[rev-vdW-DF2//r²SCAN+rVV10] bare (110) face of tungsten, reaction [C5H7O2]* + Hf(NEtMe)4 → NEtMe* + [C5H7O2]Hf(NEtMe)3* (Hf(NEtMe)4 = tetrakis(ethylmethylamido)hafnium) at a full inhibitor layer of acetylacetone (enol) (bound by Hacac → C5H7O2* + ½ H2; 2.7 per nm²), slab cell with a surface area of 1.48 nm² (remark: not checked against measurements; from a constrained structure, not a true saddle): transition-state energy (relative to the separated reactants) = 4.35 eV, activation barrier (from the adsorbed state) = 5.10 eV
[optB88-vdW//r²SCAN+rVV10] amorphous Al2O3 surface with an OH density of 7.2 nm⁻², reaction [C2H5O]* + MoO2Cl2 → Cl* + [C2H5O]MoO2Cl at a full inhibitor layer of ethanol (bound by EtOH + OH* → C2H5O* + H2O; 5.4 per nm²), slab cell with a surface area of 1.11 nm² (remark: not checked against measurements; an unconfirmed saddle; one patch of a glass that a learned potential made; the slab has a lower form): transition-state energy (relative to the separated reactants) = -0.65 eV, activation barrier (from the adsorbed state) = 0.26 eV
[optB88-vdW//r²SCAN+rVV10] methyl-terminated amorphous SiO2 with residual OH (2.8 Si-CH3 and 1.4 OH per nm²), a model of SiOCH, reaction O-[C4H12NSi]* + Ta(NMe2)5 → O-Ta(NMe2)4* + [C4H12NSi]NMe2 (Ta(NMe2)5 = pentakis(dimethylamido)tantalum) at a full inhibitor layer of bis(dimethylamino)dimethylsilane (bound by SiMe2(NMe2)2 + H* → SiC4H12N* + C2H7N; 0.7 per nm²), slab cell with a surface area of 1.45 nm² (remark: not checked against measurements; a higher saddle may lie on the way; from a constrained structure, not a true saddle; one patch of a glass that a learned potential made; the slab may have a lower form): transition-state energy (relative to the separated reactants) = 2.02 eV, activation barrier (from the adsorbed state) = 3.06 eV
[r²SCAN+rVV10] a-Si3N4 surface bearing 4.3 NH2 groups and 4.3 NH groups per nm², reaction [C2H3O2]* + WF6 → F* + [C2H3O2]WF5 at a full inhibitor layer of acetic acid (bound by AcOH + NH2* → C2H3O2* + NH3; 4.3 per nm²), slab cell with a surface area of 1.16 nm² (remark: not checked against measurements; a higher saddle may lie on the way; from a constrained structure, not a true saddle; its edge-sharing tetrahedra may be unusually reactive; one patch of a glass that a learned potential made; the slab has a lower form): transition-state energy (relative to the separated reactants) = 0.87 eV, activation barrier (from the adsorbed state) = 1.38 eV
[rev-vdW-DF2//r²SCAN+rVV10] clean TiN(100), reaction MoOCl4 → MoOCl3* + Cl* at a full inhibitor layer of acetylacetone (enol) (bound by Hacac → C5H7O2* + ½ H2; 3.4 per nm²), slab cell with a surface area of 1.78 nm² (remark: not checked against measurements; its electronic state is in doubt): transition-state energy (relative to the separated reactants) = -0.53 eV, shift of the transition-state energy by the inhibitor (inhibited less uninhibited surface, each at its best site) = 3.93 eV
[rev-vdW-DF2//r²SCAN+rVV10] bare Co(0001), reaction CoCp2 → C10H9Co* + H* (by C-H scission; CoCp2 = bis(cyclopentadienyl)cobalt) at a full inhibitor layer of acetylacetone (enol) (bound by Hacac → C5H7O2* + ½ H2; 2.7 per nm²), less one molecule per cell,, 1.47 nm² cell (remark: not checked against measurements; its electronic state is in doubt): transition-state energy (relative to the separated reactants) = -0.67 eV, activation barrier (from the adsorbed state) = 0.52 eV, shift of the transition-state energy by the inhibitor (inhibited less uninhibited surface, each at its best site) = 0.38 eV, reaction energy (from the separated reactants to the adsorbed products) = -1.28 eV
[r²SCAN on r²SCAN+rVV10 geometries] Si40C44H60 model of a-SiC:H at 42 at% H, reaction Si-CH3 + NH3 → Si-NH2 + CH4 of one molecule with one Si-CH3 bond, 3-bond average, typical sites (remark: barely checked against measurements; the glass is a bond-switching model; probably about 0.2 eV too low, to judge by coupled cluster on molecules): transition-state energy (relative to the free gas and the empty glass) = 2.86 eV, activation barrier (from the molecule's lowest state beside the bond) = 2.60 eV
[PBE0-D3(BJ) on r²SCAN+rVV10 geometries] amorphous SiOCN containing 11 atomic percent hydrogen (modeled as Si40O40N18C10H14), reaction Si-C + H2O → Si-OH + H-C of one molecule with one Si-C bond, one representative bond, r = 1.86 Å, attacked atom Si (neighbors O ×2, N ×1, C ×1), leaving atom C (neighbors H ×2, Si ×2, angles to the bond 109°/110°/112°) (remark: barely checked against measurements; the glass is a bond-switching model; probably about 0.2 eV too low, to judge by coupled cluster on molecules): transition-state energy (relative to the free gas and the empty glass) = 1.73 eV, activation barrier (from the molecule's lowest state beside the bond) = 2.47 eV
[rev-vdW-DF2//r²SCAN+rVV10] bare (0001) face of ruthenium, reaction HfCp(NMe2)3 → C11H22HfN3* + H* (by C-H scission; HfCp(NMe2)3 = (cyclopentadienyl)tris(dimethylamido)hafnium) at a full inhibitor layer of pyridine (bound by pyridine → pyridine*; 2.5 per nm²), less one molecule per cell,, slab cell with a surface area of 1.57 nm² (remark: not checked against measurements): transition-state energy (relative to the separated reactants) = -1.02 eV, activation barrier (from the adsorbed state) = 0.63 eV, shift of the transition-state energy by the inhibitor (inhibited less uninhibited surface, each at its best site) = 1.32 eV, reaction energy (from the separated reactants to the adsorbed products) = -1.81 eV
[HSE06-D3(BJ)//r²SCAN+rVV10] amorphous TiO2 surface with an OH density of 4.1 nm⁻², reaction O-H* + Ru(EtCp)2 → O-Ru(EtCp)* + EtCpH (Ru(EtCp)2 = bis(ethylcyclopentadienyl)ruthenium) at a full inhibitor layer of butylphosphonic acid (bound by BuPO3H2 + OH* → PC4H10O3* + H2O; 3.4 per nm²), slab cell with a surface area of 1.46 nm² (remark: not checked against measurements; from a constrained structure, not a true saddle; its electronic state is in doubt; one patch of a glass that a learned potential made): transition-state energy (relative to the separated reactants) = 7.89 eV, activation barrier (from the adsorbed state) = 8.80 eV, shift of the transition-state energy by the inhibitor (inhibited less uninhibited surface, each at its best site) = 7.55 eV
[r²SCAN on r²SCAN+rVV10 geometries] porous OSG (SiCOH) with CH3/Si = 2/3 (Si27C18O45H54 cell), reaction Si-O + NH3 → Si-NH2 + H-O of one molecule with one Si-O bond, one bond chosen for a low TS, 1.64 Å long, coordination 3 O + 1 C at the attacked Si and 2 Si at the leaving O, angle at that O 131° (remark: barely checked against measurements; the glass is a bond-switching model; probably about 0.2 eV too low, to judge by coupled cluster on molecules): transition-state energy (relative to the free gas and the empty glass) = 1.16 eV, activation barrier (from the molecule's lowest state beside the bond) = 1.35 eV
[r²SCAN+rVV10] clean (001) surface of C54-TiSi2, reaction [C4H9S]* + HfCl4 → Cl* + [C4H9S]HfCl3 at a full inhibitor layer of butanethiol (bound by BuSH → C4H9S* + H*; 5.1 per nm²), less one molecule per cell,, slab cell with a surface area of 1.57 nm² (remark: not checked against measurements; from a constrained structure, not a true saddle; the products lie above the transition state; the slab has a lower form; the top may be a constrained point on the way into the layer): transition-state energy (relative to the separated reactants) = -0.14 eV
[PBE0-D3(BJ) on r²SCAN+rVV10 geometries] amorphous SiCN:H with a hydrogen content of 39 at.% (simulation cell Si36N22C28H54), reaction Si-H + H2S → Si-SH + H2 of one molecule with one Si-H bond, minimum encountered when sampling such bonds (remark: barely checked against measurements; the glass is a bond-switching model; probably about 0.2 eV too low, to judge by coupled cluster on molecules): transition-state energy (relative to the free gas and the empty glass) = 1.34 eV
[optB88-vdW//r²SCAN+rVV10] amorphous MoO3 with 4.1 OH/nm² (model of the native oxide on Mo), reaction O-H* + HfI4 → O-HfI3* + HI, slab cell with a surface area of 1.46 nm² (remark: r2SCAN+rVV10 missed its lab check on barriers; one patch of a glass that a learned potential made): transition-state energy (relative to the separated reactants) = -0.82 eV
[optB88-vdW//r²SCAN+rVV10] W native oxide, modeled as a-WO3 with 4.1 OH/nm², reaction O-H* + Ru(EtCp)2 → O-Ru(EtCp)* + EtCpH (Ru(EtCp)2 = bis(ethylcyclopentadienyl)ruthenium) at a full inhibitor layer of butylphosphonic acid (bound by BuPO3H2 + OH* → PC4H10O3* + H2O; 1.4 per nm²), less one molecule per cell,, slab cell with a surface area of 1.46 nm² (remark: not checked against measurements; from a constrained structure, not a true saddle; one patch of a glass that a learned potential made): transition-state energy (relative to the separated reactants) = -0.58 eV, activation barrier (from the adsorbed state) = 1.06 eV, shift of the transition-state energy by the inhibitor (inhibited less uninhibited surface, each at its best site) = -0.20 eV
[optB88-vdW//r²SCAN+rVV10] bare (110) face of molybdenum, reaction MoO2(acac)2 → C10H13MoO6* + H* (by C-H scission; MoO2(acac)2 = bis(acetylacetonato)dioxomolybdenum) at a full inhibitor layer of acetic acid (bound by AcOH → C2H3O* + O* + ½ H2; 3.9 per nm²), less one molecule per cell,, slab cell with a surface area of 1.54 nm² (remark: not checked against measurements): transition-state energy (relative to the separated reactants) = -2.13 eV, activation barrier (from the adsorbed state) = 1.07 eV, shift of the transition-state energy by the inhibitor (inhibited less uninhibited surface, each at its best site) = 3.61 eV